Simulation summary

| formula | space group | case | functional | remark | result |
|---|---|---|---|---|---|
| an extra In atom in amorphous SiOₓ with x = 1.75 | - | charge 0, mean over cells' lowest sites | r²SCAN | not checked against measurements; the glass is a bond-switching model | incorporation energy with respect to bulk In 1.90 eV; E_sol vs. isolated In atom -0.50 eV |
| Ge_i in amorphous ZrO2 | - | charge +3, Fermi level at mid-gap, mean over cells' lowest sites | r2SCAN+rVV10 on r2SCAN geometries | not checked against measurements; a learned potential made the glass; charge or spin leaves the guest in some cells | incorporation energy with respect to bulk Ge 0.55 eV; E_sol vs. isolated Ge atom -3.51 eV |
| ScAl | #221 | Ta on the Al site | r²SCAN | not checked against measurements | dissolution energy of Ta with elemental bulk Ta and Al as reference states 0.61 eV |
| NbB2 (niobium diboride) | #191 | interstitial O atom, most stable site, O next to 2 B, O taken from H2O with release of H2 | r²SCAN | not checked against measurements; the real crystal is probably full of vacancies, unlike this ideal one | solution energy without ZPE correction 4.15 eV; dissolution energy including zero-point vibrational energy 3.97 eV |
| an extra Sn atom in amorphous Zr2Al2O7 | - | charge +2, Fermi level at mid-gap, mean over cells' lowest sites | PBEsol on r2SCAN geometries | not checked against measurements; a learned potential made the glass | incorporation energy with respect to bulk Sn 0.74 eV; E_sol vs. isolated Sn atom -2.82 eV |
| TiSi2 (titanium disilicide) | #70 | Re on the Si site | r²SCAN | not checked against measurements | dissolution energy of Re with elemental bulk Re and Si as reference states 1.61 eV |
| Ta2N | P-31m | Bi on Ta's site, rich limits set by the pure elements or spontaneous vacancies, ignoring other compounds | PBEsol on r2SCAN geometries | not checked against measurements | solution energy of Bi under Ta-rich conditions, relative to bulk Bi 5.33 eV; solution energy of Bi under N-rich conditions, relative to bulk Bi 3.74 eV |
| Nb4N3 | #139 | Sn on the N site, the lowest of the inequivalent sites | PBEsol on r2SCAN geometries | not checked against measurements | Sn impurity formation energy, referenced to bulk Sn and N2 9.91 eV |
| Nb2N (diniobium nitride) | #162 | interstitial Ga atom | optB86b-vdW on r2SCAN geometries | not checked against measurements; it pushes an atom of N off its site | heat of solution of Ga from bulk gallium 4.37 eV |
| MoC (molybdenum monocarbide) | #187 | Ni on the C site, rich limits set by the pure elements or spontaneous vacancies, ignoring other compounds | r²SCAN | not checked against measurements | solution energy of Ni under Mo-rich conditions, relative to bulk Ni 4.39 eV; solution energy of Ni under C-rich conditions, relative to bulk Ni 4.82 eV |
| TiSi (titanium monosilicide) | #62 | Zr on the Si site | PBEsol on r2SCAN geometries | not checked against measurements | dissolution energy of Zr with elemental bulk Zr and Si as reference states 3.74 eV |
| Ni3Si | Pm-3m | Au on Ni's site, rich limits set by the pure elements or spontaneous vacancies, ignoring other compounds | r²SCAN | not checked against measurements | solution energy of Au under Ni-rich conditions, relative to bulk Au 1.52 eV; solution energy of Au under Si-rich conditions, relative to bulk Au 0.94 eV |
| TiTaN2 | #141 | interstitial Sb atom, an ordered alloy | optB86b-vdW on r2SCAN geometries | not checked against measurements; it pushes an atom of N off its site | heat of solution of Sb from bulk antimony 12.51 eV |
| MoP (molybdenum phosphide) | #187 | interstitial N atom, most stable site, N next to 1 P and 3 Mo, host P displaced off the lattice sites, N taken from NH3 with release of H2 | r²SCAN | not checked against measurements | solution energy without ZPE correction 3.48 eV; dissolution energy including zero-point vibrational energy 3.09 eV |
| Co | P63/mmc | interstitial He, ferromagnetic, most stable site, He taken from He gas | PBEsol on rescaled RPBE geometries | not checked against measurements | solution energy without ZPE correction 4.64 eV; heat of solution with the ZPE correction calculated in RPBE 4.73 eV |
| ZrB2 (zirconium diboride) | #191 | Ti on the Zr site, rich limits set by the pure elements or spontaneous vacancies, ignoring other compounds | r²SCAN | not checked against measurements; may not be converged with the cell's size | solution energy of Ti under Zr-rich conditions, relative to bulk Ti 0.29 eV; solution energy of Ti under B-rich conditions, relative to bulk Ti -2.91 eV |
| TiB2 | P6/mmm | interstitial Nb | RPBE on r2SCAN geometries | not checked against measurements; may not be converged with the cell's size; it pushes an atom of Ti off its site | heat of solution of Nb from bulk niobium 11.27 eV |
| MoN (molybdenum mononitride) | #62 | Ge on the N site, rich limits set by the pure elements or spontaneous vacancies, ignoring other compounds | r²SCAN | not checked against measurements; the perfect host can distort, which makes this less sure | solution energy of Ge under Mo-rich conditions, relative to bulk Ge 4.26 eV; solution energy of Ge under N-rich conditions, relative to bulk Ge 5.29 eV |
| an extra Co atom in amorphous Al3O3N | - | charge -1, Fermi level at mid-gap, mean over cells' lowest sites | r2SCAN+rVV10 on r2SCAN geometries | not checked against measurements; a learned potential made the glass | incorporation energy with respect to bulk Co 4.28 eV; E_sol vs. isolated Co atom -0.62 eV |
| RuSi | Pm-3m | K on Si's site | PBEsol on r2SCAN geometries | not checked against measurements; may not be converged with the cell's size | dissolution energy of K with elemental bulk K and Si as reference states 4.91 eV |
| TaN | P-6m2 | Ga on N's site | r²SCAN | not checked against measurements; may not be converged with the cell's size | Ga impurity formation energy, referenced to bulk Ga and N2 8.61 eV |
| TiAl3 | I4/mmm | K on Al's site, the lowest of the inequivalent sites | optB86b-vdW on r2SCAN geometries | not checked against measurements | dissolution energy of K with elemental bulk K and Al as reference states 4.49 eV |
| amorphous SiO_x (x = 1.75) in a supercell of composition Si40O70 | - | one He atom, at one cell's lowest site, centred 3.12 Å from the nearest atom of the undisturbed glass, closest contact He to O 3.12 Å | r2SCAN on r2SCAN+rVV10 geometries | not checked against measurements; the glass is a bond-switching model; a structure isn't fully relaxed | incorporation energy E_inc (free-gas reference, negative means bound) -0.01 eV |
| amorphous Ta3N5 | - | one He atom, at one cell's lowest site, centred 2.37 Å from the nearest atom of the undisturbed glass, closest contact He to N 2.45 Å | r2SCAN+rVV10 | not checked against measurements; a learned potential made the glass | incorporation energy E_inc (free-gas reference, negative means bound) 0.23 eV; zero-point vibrational energy (ZPVE) correction to the solution energy 0.05 eV |
| Ag_i in amorphous La2Si2O7 | - | charge +2, Fermi level at mid-gap, mean over cells' lowest sites | HSE06 on r2SCAN geometries | not checked against measurements; a learned potential made the glass; the glass settled further in some cells | E_sol vs. isolated Ag atom 0.74 eV |
| vitreous GeO2 | - | one He atom, at one cell's lowest site, centred 3.09 Å from the nearest atom of the undisturbed glass, closest contact He to O 3.08 Å | PBE0-D3(BJ) on r2SCAN+rVV10 geometries | not checked against measurements; a learned potential made the glass | incorporation energy E_inc (free-gas reference, negative means bound) -0.04 eV |
| Ti5Si3 (pentatitanium trisilicide) | #193 | K on the Si site, rich limits set by the pure elements or spontaneous vacancies, ignoring other compounds | PBEsol on r2SCAN geometries | not checked against measurements | solution energy of K under Ti-rich conditions, relative to bulk K 5.74 eV; solution energy of K under Si-rich conditions, relative to bulk K 7.98 eV |
| WN (tungsten mononitride) | #221 | O at a vacancy trap on the W sublattice, O next to 3 W, host N displaced off the lattice sites, including the vacancy's formation, O taken from H2O with release of H2, removed W referred to the pure element | r²SCAN | not checked against measurements | solution energy without ZPE correction 2.06 eV; dissolution energy including zero-point vibrational energy 1.85 eV |
| VN (vanadium nitride) | #187 | interstitial F atom, most stable site, F next to 3 V and 6 N, F taken from F2 gas | r²SCAN | not checked against measurements | solution energy without ZPE correction 1.92 eV; dissolution energy including zero-point vibrational energy 2.01 eV |
| Ir_i in amorphous Hf2Si2O5N2 | - | charge +1, Fermi level at mid-gap, mean over cells' lowest sites | DD-PBE0 on r2SCAN geometries | not checked against measurements; a learned potential made the glass | E_sol vs. isolated Ir atom -3.82 eV |
| amorphous La2Si2O7 | - | one Ar atom, at one cell's lowest site, centred 2.22 Å from the nearest atom of the undisturbed glass, closest contact Ar to O 2.84 Å | r2SCAN+rVV10 | not checked against measurements; a learned potential made the glass; bonds of the glass change | incorporation energy E_inc (free-gas reference, negative means bound) 0.37 eV; zero-point vibrational energy (ZPVE) correction to the solution energy 0.02 eV |
| Mo2N | I41/amd | Bi on N's site | r²SCAN | not checked against measurements; the host's order may not be its lowest; the perfect host can distort, which makes this less sure; the ideal crystal is unstable in this method | Bi impurity formation energy, referenced to bulk Bi and N2 10.37 eV |